Computed values

Calculations on the neutral Cu(Al) defect in trigonal Zr3PdCu2Al3 (P31m, no. 157) (supercell of 27 atoms) with OFR2 yield a DOS within ~0.4 eV of EF of 0.659 states/eV per atom.
Calculations on monoclinic IrSbP (P2_1/c, no. 14) with PET-OMat-S (machine-learned potential) (remark: without LO-TO splitting) yield a highest phonon wavenumber at q = 0 (without LO–TO splitting) of 456 cm^-1.
Calculations on WNiSi (Pnma) with BEEF-vdW (remark: doubtful: it includes the strain energy of another functional's geometry) yield a formation energy from the elements of -0.34 eV atom⁻¹.
Calculations on hexagonal ScGe3 (P6_3/mmc, no. 194) with DFT-PBEsol yield a formation energy from the elements of -0.34 eV atom⁻¹.